tetragonal Ni₁₅CoFe₄ (space group P4/mmm, no. 123) ([110] axis strained uniaxially by -2%) was studied in GGA-PBEsol, where its density of states within about 0.4 eV of the Fermi level equals 0.989 states/eV per atom, its spin polarisation near the Fermi level equals -63.57 %, its largest spin moment on one atom equals 2.854 μB, its energy relative to the unstrained cell equals 4.072 meV/atom and its uniaxial stress, positive in tension equals -6.690 GPa.
Within r²SCAN, rhombohedral Pt₉Ca₂Sr (space group R-3m, no. 166) (with the lattice vectors of SrCa₂Ni₉) is found to have a density of states within about 0.4 eV of the Fermi level of 0.400 states/eV per atom.